DFT results

According to r2SCAN meta-GGA, the (100) surface of UOS (space group P4/nmm) (3.7 Å film) (remark: doubtful: it includes the strain energy of another functional's geometry) has a surface energy σ of 0.48 J/m². At the HSE03 level, the (10-10) surface of ScRhAs (space group P-62m) (5.7 Å film) shows a calculated electronic band gap of 0.00 eV. At the HSE06 hybrid DFT level, an isolated sheet of VMn₃Te₈ (space group R-3m, no. 166) (number of layers: 1) shows an E_vac − EF of 5.13 eV. According to PET-OMAD-S (machine-learned potential), Ti4TaRu3Cu2 (space group R3m) has a Voigt–Reuss–Hill shear modulus of 38.30 GPa, an E_VRH of 107.3 GPa, an elastic constant C11 of 252.1 GPa, an elastic constant C12 of 152.5 GPa, an elastic constant C13 of 134.5 GPa and an elastic constant C33 of 270.1 GPa. According to HISS, Mo4S5Se2Te (space group Pm) has a calculated smallest direct gap of 2.058 eV and a hole effective mass (harmonic mean over directions) of 0.829 m_e. According to r2SCAN meta-GGA, Bi replacing Sb (5-fold site) in La₂Pd₄AgSb₃ (space group C222, no. 21) (1-in-9 replacement) has a ΔE_sub of 0.75 eV. At the BEEF-vdW level, Fe substituting for Rh in RhCo2Ni3Al6 (space group P4mm) (1 in 4) shows an average DOS within approximately ±0.4 eV of the Fermi level of 0.465 states/eV per atom, a spin polarization near EF of 5.70 % and a largest atomic spin magnetic moment of 0.234 μ_B. At the GGA-PBEsol level, Mo₂Ru₅ (space group R-3m, no. 166) shows a lowest zone-centre optic mode frequency (negative when imaginary) of 61.72 cm⁻¹. According to r2SCAN meta-GGA, the (110) facet of InTeS (space group Cmcm, no. 63) (11.3 Å thick layer) has a calculated electronic band gap of 0.00 eV. According to PBEsol+U+SOC, the (100) surface of PrRh2Si2 (space group I4/mmm) (6.1 Å film) has an average DOS within approximately ±0.2 eV of the Fermi level of 0.661 states/eV per atom, a largest atomic spin magnetic moment of 1.932 μ_B and a largest single-atom μ_orb (magnitude) of 0.915 μ_B. At the HSE06 hybrid DFT level, Ge replacing In in InGa₂AlAs₄ (space group Amm2, no. 38) (1-in-8 replacement) shows a calculated widest gap in the density of states around EF of 1.059 eV and a calculated HOMO-LUMO energy gap ΔEHL of 0.000 eV. At the r2SCAN meta-GGA level, a neutral Mn-site vacancy (site 2 of 3) in Mn₃WO₆ (space group R3, no. 146) (40 atoms per supercell) shows a total magnetic moment per cell of 17 μ_B and a largest atomic spin magnetic moment of 4.307 μ_B. At the HSE06 hybrid DFT level, a neutral native P interstitial in In₂Ga₂PSb₃ (space group P3m1, no. 156) (32-atom cell, μi = μi(pure element)) (remark: doubtful: it includes the strain energy of another functional's geometry) shows a formation enthalpy of 2.61 eV. At the WC level, Ni₂In₃ (space group P-3m1, no. 164) shows an average DOS within approximately ±0.4 eV of the Fermi level of 0.349 states/eV per atom. According to r2SCAN+rVV10, the (100) facet of CaScSe₂ (space group P4/nmm, no. 129) (7.9 Å thick layer) has a calculated electronic band gap of 0.00 eV. According to rVV10, C substituting for Se (site 1 of 4) in 4Hc-TaSe2 (space group P63mc) (1 in 24) has a ΔE_sub of 2.41 eV. According to DFT-LDA, Ga replacing In in Sc₂InSe (space group R-3m, no. 166) (1-in-7 replacement) has an average DOS within approximately ±0.4 eV of the Fermi level of 0.516 states/eV per atom. At the PBEsol+SOC level, the (110) facet of Sc₂RuCo (space group Fm-3m, no. 225) (4.4 Å thick layer) shows a magnetic moment of 0.21 μB/atom. According to GAM, vanadium replacing Mg in rocksaline MgMoN₂ (1-in-8 replacement) has a calculated widest gap in the density of states around EF of 0.259 eV and a calculated HOMO-LUMO energy gap ΔEHL of 0.259 eV. At the r2SCAN meta-GGA level, a neutral Ca antisite on the Ba site in BaCaCuAl (space group R3m, no. 160) (28 atoms per supercell) shows an average outward movement of the atoms coordinating the defect site of 0.000 Å and a maximum host-atom displacement Δr_max of 0.108 Å. At the HSE06 hybrid DFT level, the (001) facet of LiVSi₂O₆ (space group C2/c, no. 15) (4.9 Å thick layer) shows a calculated electronic band gap of 3.09 eV. According to vdW-DF, the (010) facet of Sc₂Fe₂CSn₂ (space group C2/m, no. 12) (6.7 Å thick layer) (remark: doubtful: it includes the strain energy of another functional's geometry) has a surface energy σ of 1.36 J/m². At the HSE06 hybrid DFT level, the (101) facet of Y₅Sn₃ (space group I4/mcm, no. 140) (10.8 Å thick layer) (remark: doubtful: it includes the strain energy of another functional's geometry) shows a surface energy σ of 0.97 J/m². According to vdW-DF3-opt2, Rh₂Sn (space group Pnma, no. 62) (remark: doubtful: it includes the strain energy of another functional's geometry) has a heat of formation of -0.34 eV per atom.